DFT results

TeO3 (Im-3) by r2SCAN -> electronic part of the relative permittivity at the r²SCAN level 4.42
Zn8TeSe2S5 (C2) by r2SCAN -> electronic part of the relative permittivity at the r²SCAN level 6.02
Ta2BiY2LaO12 (P2/c) by r2SCAN -> electronic part of the relative permittivity at the r²SCAN level 4.57
Hf2BiYO8 (Fmm2) by r2SCAN -> electronic part of the relative permittivity at the r²SCAN level 5.25